TiIr2Cu [P4/mmm]
functional: r²SCAN
states at the Fermi level per eV per atom of its element (Ti 3d): 0.27
states at the Fermi level per eV per atom of its element (Ir 5d): 1.06
states at the Fermi level per eV per atom of its element (Cu 3d): 0.44